{"compound": "Si3Ge3N8", "space_group": "Pm, #6", "system": "Bi incorporated on the Ge sublattice (Bi_Ge) (site 1 of 3), sublattice concentration 1/6", "method": "PBE+D3", "remark": "doubtful: the moment doesn't fit the electron count, so bands are partly filled on this k-mesh", "net magnetic moment of the simulation cell (spin only) [μB]": 0.500, "highest spin moment of any atom [μB]": 0.120}